First-principles data

adsorbate-free Cu(100) surface, ordered monolayer of C6H6O (R-OH → RO* + ½ H2, R = phenyl), 3.94 molecules/nm², 2 per cell by optB88-vdW on rev-vdW-DF2 geometries (remark: not checked against measurements; noisy by about 0.05 eV) → work function of the uncoated surface 4.83 eV
adsorbate-free Ir(111) surface, ordered monolayer of the carboxylic acid C12H25NO2 (R-COOH → RCOO* + ½ H2, R = 11-aminoundecyl), 5.24 molecules/nm², 1 per cell by rev-vdW-DF2 (remark: not checked against measurements) → work function of the uncoated surface 5.79 eV
adsorbate-free Al(111) surface, ordered monolayer of the phosphonic acid C12H27O3P (R-PO(OH)2 → RPO3H* + ½ H2, R = dodecyl), 4.84 molecules/nm², 1 per cell by r²SCAN+rVV10 on rev-vdW-DF2 geometries (remark: not checked against measurements) → work function of the uncoated surface 4.21 eV
clean ZrN(100) surface, ordered monolayer of the phosphonic acid C12H27O3P (R-PO(OH)2 → RPO3H* + ½ H2, R = dodecyl), 3.18 molecules/nm², 1 per cell by optB88-vdW on rev-vdW-DF2 geometries (remark: not checked against measurements; noisy by about 0.05 eV) → work function of the uncoated surface 2.71 eV
adsorbate-free Pt(111) surface, ordered monolayer of the phosphonic acid C4H11O3P (R-PO(OH)2 → RPO3H* + ½ H2, R = butyl), 5 molecules/nm², 1 per cell by rev-vdW-DF2 (remark: not checked against measurements) → work function of the uncoated surface 5.99 eV
bare NiAl(110), ordered monolayer of the alkyne C8H6 (R-C≡CH → RCC* + ½ H2, R = phenyl), 3.46 molecules per nm², 2 per cell by optB88-vdW on rev-vdW-DF2 geometries (remark: not checked against measurements; noisy by about 0.05 eV) → work function of the uncoated surface 4.89 eV
clean RuAl(110) surface, ordered monolayer of the thiol C6H5F9S (R-SH → RS* + ½ H2, R = 1H,1H,2H,2H-perfluorohexyl), 2.66 molecules/nm², 1 per cell by optB88-vdW on rev-vdW-DF2 geometries (remark: not checked against measurements; r2SCAN+rVV10's magnetism here may be an artefact; noisy by about 0.05 eV) → work function of the uncoated surface 4.91 eV
bare β-Mo₂N-type tetragonal W₂N(001), ordered monolayer of the amine C18H39N (R-NH2 → RNH2*, R = octadecyl), 3.64 molecules/nm², 2 per cell by r²SCAN+rVV10 on rev-vdW-DF2 geometries (remark: not checked against measurements) → work function of the uncoated surface 3.92 eV